Calculated properties

r2SCAN+rVV10 run on C8H12Br2O [P-1] finished: elastic constant C44 = 6.7 GPa, elastic constant C55 = 4.6 GPa, elastic constant C66 = 9.3 GPa, elastic constant C14 = -1.2 GPa, elastic constant C15 = 0.9 GPa, elastic constant C16 = -2.6 GPa
DFT-r2SCAN run on Mg2Zn2Al3 [C2/m] finished: elastic constant C11 = 119 GPa, elastic constant C12 = 38.3 GPa, elastic constant C13 = 47.0 GPa, elastic constant C22 = 122 GPa, elastic constant C23 = 53.0 GPa, elastic constant C33 = 97.6 GPa
DFT-r2SCAN run on Cu2Au4Zn5 [P2/m] finished: elastic constant C11 = 156 GPa, elastic constant C12 = 113 GPa, elastic constant C13 = 92.8 GPa, elastic constant C22 = 195 GPa, elastic constant C23 = 104 GPa, elastic constant C33 = 170 GPa
r2SCAN+rVV10 run on C6H10O [P2_12_12_1] finished: elastic constant C11 = 19.7 GPa, elastic constant C12 = 5.3 GPa, elastic constant C13 = 5.8 GPa, elastic constant C22 = 19.8 GPa, elastic constant C23 = 11.2 GPa, elastic constant C33 = 17.0 GPa
r2SCAN+rVV10 run on Sn6AsSe3S2 [C2/m] finished: elastic constant C11 = 97.0 GPa, elastic constant C12 = 33.8 GPa, elastic constant C13 = 50.5 GPa, elastic constant C22 = 84.7 GPa, elastic constant C23 = 44.9 GPa, elastic constant C33 = 82.4 GPa
DFT-r2SCAN run on Ba2CuGe2Si [Fmmm] finished: elastic constant C11 = 123 GPa, elastic constant C12 = 23.9 GPa, elastic constant C13 = 26.3 GPa, elastic constant C22 = 96.5 GPa, elastic constant C23 = 23.2 GPa, elastic constant C33 = 124 GPa
DFT-r2SCAN run on 6H-BaTiO3 finished: elastic constant C11 = 279 GPa, elastic constant C12 = 93.6 GPa, elastic constant C13 = 83.6 GPa, elastic constant C33 = 321 GPa, elastic constant C44 = 68.0 GPa
r2SCAN+U run on FeTi4(PO4)6 [P-1] finished: elastic constant C24 = -11.0 GPa, elastic constant C25 = -8.7 GPa, elastic constant C26 = -31.4 GPa, elastic constant C34 = -11.7 GPa, elastic constant C35 = -21.3 GPa, elastic constant C36 = -14.4 GPa
DFT-r2SCAN run on Ag3AlF6 [C2/m] finished: elastic constant C11 = 97.6 GPa, elastic constant C12 = 56.4 GPa, elastic constant C13 = 91.1 GPa, elastic constant C22 = 74.9 GPa, elastic constant C23 = 51.6 GPa, elastic constant C33 = 153 GPa
DFT-r2SCAN run on CaSc2O4 [Cmcm] finished: elastic constant C11 = 354 GPa, elastic constant C12 = 75.1 GPa, elastic constant C13 = 71.5 GPa, elastic constant C22 = 294 GPa, elastic constant C23 = 124 GPa, elastic constant C33 = 268 GPa
DFT-r2SCAN run on Hf2N [P-3m1] finished: elastic constant C11 = 376 GPa, elastic constant C12 = 77.1 GPa, elastic constant C13 = 105 GPa, elastic constant C33 = 371 GPa, elastic constant C44 = 86.9 GPa, elastic constant C14 = -37.4 GPa
DFT-r2SCAN run on BaCaCoN2 [C2/m] finished: elastic constant C46 = 3.6 GPa
DFT-r2SCAN run on CaCuGa2Al [I-4m2] finished: elastic constant C11 = 117 GPa, elastic constant C12 = 33.2 GPa, elastic constant C13 = 60.5 GPa, elastic constant C33 = 127 GPa, elastic constant C44 = 44.7 GPa, elastic constant C66 = 39.1 GPa
DFT-r2SCAN run on Ba2PtIn3 [Cm] finished: elastic constant C44 = 23.8 GPa, elastic constant C55 = 14.7 GPa, elastic constant C66 = 19.5 GPa, elastic constant C15 = -9.0 GPa, elastic constant C25 = 9.7 GPa, elastic constant C35 = -6.5 GPa
r2SCAN+rVV10 run on PdSnSe4 [P2/m] finished: elastic constant C46 = -6.6 GPa
DFT-r2SCAN run on Sc2HfInC [P4/mmm] finished: elastic constant C11 = 246 GPa, elastic constant C12 = 45.4 GPa, elastic constant C13 = 50.1 GPa, elastic constant C33 = 302 GPa, elastic constant C44 = 91.0 GPa, elastic constant C66 = 86.9 GPa
DFT-r2SCAN run on Y3ZrO6 [R-3] finished: elastic constant C11 = 234 GPa, elastic constant C12 = 87.3 GPa, elastic constant C13 = 127 GPa, elastic constant C33 = 231 GPa, elastic constant C44 = 62.7 GPa, elastic constant C14 = -1.4 GPa
DFT-r2SCAN run on TaRu6Ga5 [Cmmm] finished: elastic constant C11 = 385 GPa, elastic constant C12 = 151 GPa, elastic constant C13 = 172 GPa, elastic constant C22 = 393 GPa, elastic constant C23 = 172 GPa, elastic constant C33 = 370 GPa
r2SCAN+U run on Fe4Nb2O9 [Cc] finished: elastic constant C44 = 34.8 GPa, elastic constant C55 = 41.6 GPa, elastic constant C66 = 47.4 GPa, elastic constant C15 = -14.3 GPa, elastic constant C25 = -5.7 GPa, elastic constant C35 = -1.5 GPa
r2SCAN+rVV10 run on CsLiCeS3 [P2_1/m] finished: elastic constant C11 = 32.1 GPa, elastic constant C12 = 19.4 GPa, elastic constant C13 = 20.6 GPa, elastic constant C22 = 73.3 GPa, elastic constant C23 = 16.1 GPa, elastic constant C33 = 54.1 GPa
DFT-r2SCAN run on Mn3ZnCN [P-3m1] finished: elastic constant C11 = 285 GPa, elastic constant C12 = 71.1 GPa, elastic constant C13 = 73.6 GPa, elastic constant C33 = 259 GPa, elastic constant C44 = 97.6 GPa, elastic constant C14 = 0.0 GPa
DFT-r2SCAN run on Ca4AlGe3 [Pmm2] finished: elastic constant C44 = 29.5 GPa, elastic constant C55 = 38.2 GPa, elastic constant C66 = 44.7 GPa
DFT-r2SCAN run on Sc2Ru [I4/mmm] finished: elastic constant C11 = 234 GPa, elastic constant C12 = 31.4 GPa, elastic constant C13 = 55.3 GPa, elastic constant C33 = 91.9 GPa, elastic constant C44 = 47.4 GPa, elastic constant C66 = 36.2 GPa
r2SCAN+rVV10 run on SrTi3Bi4 [Fmmm] finished: elastic constant C44 = 31.2 GPa, elastic constant C55 = 36.2 GPa, elastic constant C66 = 49.4 GPa